Calculated properties

r²SCAN gives La3Ga5GeO14 in P321 an electronic permittivity of 3.81, a lowest optical vibration at Γ of -27 cm⁻¹ and a highest vibration at Γ, with the longitudinal shift of 772 cm⁻¹.
r²SCAN gives (CH7N4)2(C3H2N8) in P21 an electronic permittivity of 2.56, a lowest optical vibration at Γ of 21 cm⁻¹, a highest vibration at Γ, with the longitudinal shift of 3591 cm⁻¹ and a mean frequency of the polar vibrations of 63 cm⁻¹.
r2SCANh gives Zn$_{3}$BeS$_{4}$ in I$\bar{4}$2m an electronic permittivity of 5.13, a lowest optical vibration at Γ of 106 cm⁻¹ and a highest vibration at Γ, with the longitudinal shift of 555 cm⁻¹.
r2SCANh predicts that ordered BeSiAs$_{0.5}$P$_{1.5}$ in C2 has an electronic permittivity of 8.53, a lowest optical vibration at Γ of 171 cm⁻¹ and a highest vibration at Γ, with the longitudinal shift of 613 cm⁻¹.
HSE06 predicts that RbIn$_{3}$S$_{5}$ in P2/m has an electronic permittivity of 5.35, a lowest optical vibration at Γ of -17 cm⁻¹ and a highest vibration at Γ, with the longitudinal shift of 352 cm⁻¹.
HSE06, on the structure from r2SCAN predicts that α-Mn$_{3}$O$_{4}$ has an electronic permittivity of 4.74.
r2SCANh predicts that La$_{3}$SbO$_{3}$ in C2/m has an electronic permittivity of 7.38, a lowest optical vibration at Γ of 48 cm⁻¹ and a highest vibration at Γ, with the longitudinal shift of 530 cm⁻¹.
HSE06, on the structure from r2SCAN+U gives Bi$_{2}$CuFeO$_{6}$ in R3 an electronic permittivity of 9.28.